[rev-vdW-DF2] CHOH(ad) on an Ir(111) slab preloaded with 1.9 acac ligands per nm², 1.61 nm² cell, acac: acetylacetonate: net charge of the adsorbed species by Bader analysis = -0.19 e, ΔWF on adsorption = -0.07 eV, wavenumber of the stiffest harmonic adsorbate mode = 2958 1/cm
[r2SCAN+rVV10] Ti(NMe2)4 adsorbed on Si(111), with one Cl on each top Si atom, coverage 0.87 per nm², intact (remark: the gap nearly closes, so it's sensitive to the cell and method): net charge of the adsorbed species by Bader partitioning = 0.03 e, vacuum level shift ΔE_vac due to adsorption = -0.11 eV
[r2SCAN+rVV10] PH3 on the bare GaP(110) surface, coverage 0.80 per nm², intact: net charge of the adsorbed species by Bader partitioning = 0.16 e, vacuum level shift ΔE_vac due to adsorption = -0.66 eV
[rev-vdW-DF2] CH2CH adsorbate on Rh(100): net charge of the adsorbed species by Bader analysis = -0.28 e, Δφ on adsorption at 1.16 nm² per adsorbate = -0.35 eV, wavenumber of the stiffest harmonic adsorbate mode = 2938 1/cm
[r2SCAN+rVV10] ZrCp(NMe2)3 adsorbed on bare Ti(0001), coverage 0.84 per nm², intact (remark: partly dissociated, with a bond stretched by over 18%; may include a change of the slab's magnetic state; the slab's magnetism is unchecked; the slab's magnetism is probably much exaggerated; at best metastable, as a reacted form is lower in r2SCAN+rVV10; some Bader basins are ill defined): net charge of the adsorbed species by Bader partitioning = -3.36 e
[rev-vdW-DF2] H on PtSi(011) (b < a < c), Si-terminated and precovered with 6.3 Cl adatoms/nm², 1.58 nm² cell (remark: the surface itself rearranges): net charge of the adsorbed species by Bader analysis = -0.03 e, ΔWF on adsorption = -0.01 eV, wavenumber of the stiffest harmonic adsorbate mode = 2053 1/cm
[r2SCAN+rVV10] CF2 on GaN(0001) with one in four top Ga atoms left bare and the other three H-capped, coverage 0.95 per nm², intact (remark: the slab has an unscreened polarization field; at best metastable, as a reacted form is lower in r2SCAN+rVV10): net charge of the adsorbed species by Bader partitioning = 0.08 e, vacuum level shift ΔE_vac due to adsorption = -0.69 eV
[rev-vdW-DF2] SiH2I adsorbed on Si-terminated NiSi2(111) precovered with 7.8 Cl per nm², 1.15 nm² cell (remark: the surface itself rearranges): net charge of the adsorbed species by Bader analysis = 0.15 e, ΔWF on adsorption = -0.06 eV, wavenumber of the stiffest harmonic adsorbate mode = 2227 1/cm
[rev-vdW-DF2] surface-bound NiHCl on aluminum-terminated Ni2Al3(10-11): net charge of the adsorbed species by Bader analysis = -2.62 e, Δφ on adsorption at 1.21 nm² per adsorbate = 0.45 eV, wavenumber of the stiffest harmonic adsorbate mode = 1390 1/cm
[rev-vdW-DF2] CHOH adsorbed on Ru(0001) with a precoverage of 2.9 CH2CHCH2 nm⁻², 1.02 nm² cell (remark: an adsorbed state may be short-lived): net charge of the adsorbed species by Bader analysis = -0.49 e, ΔWF on adsorption = -0.09 eV, wavenumber of the stiffest harmonic adsorbate mode = 3495 1/cm
[rev-vdW-DF2] MoBr4 on Mo3Si(110) with Si termination and an H precoverage of 14.8 per nm², 1.35 nm² cell (remark: the layer rearranges into a higher form than its reference, and a lower one may exist; an adsorbed state may be short-lived): net charge of the adsorbed species by Bader analysis = -1.04 e, ΔWF on adsorption = -0.29 eV, wavenumber of the stiffest harmonic adsorbate mode = 231 1/cm
[rev-vdW-DF2] SiH3 adsorbate on a tetragonal WSi2(112) slab with Si termination and a pre-existing Si adlayer of 7.2 atoms/nm², 1.24 nm² cell (remark: the surface itself rearranges): net charge of the adsorbed species by Bader analysis = 0.14 e, ΔWF on adsorption = -0.20 eV, wavenumber of the stiffest harmonic adsorbate mode = 2157 1/cm
[r2SCAN+rVV10] HBr adsorbed on α-cristobalite SiO2(101) with 4.9 OCH3 per nm², coverage 0.61 per nm², intact (remark: distant slab atoms move, so it may depend on the cell's size; at best metastable, as a reacted form is lower in r2SCAN+rVV10): net charge of the adsorbed species by Bader partitioning = -0.04 e, vacuum level shift ΔE_vac due to adsorption = 0.39 eV
[rev-vdW-DF2] MoO2(acac)2 adsorbed on Mo(110) precovered with 1.7 acac per nm², 1.75 nm² cell, acac: acetylacetonate (remark: the search may have missed a lower arrangement of the layer): net charge of the adsorbed species by Bader analysis = -2.48 e, ΔWF on adsorption = -0.42 eV, wavenumber of the stiffest harmonic adsorbate mode = 3108 1/cm
[r2SCAN+rVV10] acetic acid adsorbed on bare ZrN(100), coverage 0.73 per nm², intact (remark: at best metastable, as a reacted form is lower in r2SCAN+rVV10): net charge of the adsorbed species by Bader partitioning = -1.32 e, adsorbate-induced work-function shift, Δφ = 0.32 eV
[rev-vdW-DF2] Ti(N(CH3)2)4 adsorbed on Si-terminated C54-TiSi2(111) precovered with 5.5 I per nm², 1.82 nm² cell: net charge of the adsorbed species by Bader analysis = 0.09 e, ΔWF on adsorption = -0.45 eV, wavenumber of the stiffest harmonic adsorbate mode = 3014 1/cm
[r2SCAN+rVV10] H2O2 on the bare In0.5Ga0.5As(110) surface, coverage 0.69 per nm², intact (remark: the alloy is an ordered stand-in; at best metastable, as a reacted form is lower in r2SCAN+rVV10): net charge of the adsorbed species by Bader partitioning = -0.07 e, vacuum level shift ΔE_vac due to adsorption = 0.11 eV
[r2SCAN+rVV10] O3 adsorbed on bare tetragonal SrTiO3(001) with TiO2 termination, coverage 0.83 per nm², intact (remark: the gap nearly closes, so it's sensitive to the cell and method; the real surface's reconstruction is left out): net charge of the adsorbed species by Bader partitioning = -0.69 e, vacuum level shift ΔE_vac due to adsorption = 0.51 eV, unsigned net spin moment of the adsorbate by Hirshfeld population analysis = 0.92 μB
[rev-vdW-DF2] SiH3SiH2SiH2 on IrSi(011) (axes b < a < c), Si termination, precovered with 8.9 Cl per nm², 1.57 nm² cell: net charge of the adsorbed species by Bader analysis = 0.66 e, ΔWF on adsorption = -0.21 eV, wavenumber of the stiffest harmonic adsorbate mode = 2244 1/cm
[rev-vdW-DF2] adsorbed cyclic CCHCHCHCHCH on the Ti5Si3(0001) surface exposing both Si and Ti (remark: the program warned about an electronic state): net charge of the adsorbed species by Bader analysis = -1.32 e, Δφ on adsorption at 1.44 nm² per adsorbate = -0.36 eV, wavenumber of the stiffest harmonic adsorbate mode = 3114 1/cm
[r2SCAN+rVV10] HNMe2 adsorbed on GaAs(100)-(2×2), ending in As dimers with one H each, coverage 0.78 per nm², intact: net charge of the adsorbed species by Bader partitioning = 0.05 e, vacuum level shift ΔE_vac due to adsorption = -0.33 eV
[r2SCAN+rVV10] SiMe3(NHSiMe3) adsorbed on fluorinated rutile TiO2(110), with 5.2 terminal F and 5.2 bridging F per nm², coverage 0.87 per nm², intact (remark: the gap nearly closes, so it's sensitive to the cell and method; the surface is metastable, as it has a lower form; at best metastable, as a reacted form is lower in r2SCAN+rVV10): net charge of the adsorbed species by Bader partitioning = 0.36 e, vacuum level shift ΔE_vac due to adsorption = -1.10 eV, unsigned net spin moment of the adsorbate by Hirshfeld population analysis = 0.33 μB
[rev-vdW-DF2] SiH3N(CH3)2 on iPr-dad-precovered Ni/Si-terminated NiSi(111) (0.6 iPr-dad/nm²), 1.54 nm² cell, iPr-dad: 1,4-diisopropyl-1,4-diazabutadiene (remark: an adsorbed state may be short-lived): net charge of the adsorbed species by Bader analysis = -0.61 e, ΔWF on adsorption = -0.29 eV, wavenumber of the stiffest harmonic adsorbate mode = 3011 1/cm
[rev-vdW-DF2] AlI3 adsorbed on Al-terminated Al3Ta(110) precovered with 3.6 N(CH3)2 per nm², 1.4 nm² cell (remark: the layer rearranges into a higher form than its reference, and a lower one may exist; it may split as it lands): net charge of the adsorbed species by Bader analysis = -0.92 e, ΔWF on adsorption = 0.77 eV, wavenumber of the stiffest harmonic adsorbate mode = 294 1/cm